Within PBEsol ΔSCF on r²SCAN+rVV10 geometries, a surface Ru atom (bonded to O and 9 Ru, and to Cl of the adsorbate; 1.1 Å below the adsorbate-free surface's top heavy atom; one of 2 alike) beside intact adsorbed MoOCl4 on (0001) face of ruthenium with 25% of its hcp hollows filled by oxygen in a 2×2 superstructure (adsorbate coverage of 0.99 per nm²) (remark: its lab check passed, but had no case like this; at best metastable, as a reacted form is lower) is found to have a core-level Ru 3d5/2 binding energy (from the Fermi level, calibrated to one measured line) of 280.15 eV and a core-level Ru 3d5/2 binding-energy shift (relative to the substrate's own line) of 0.16 eV.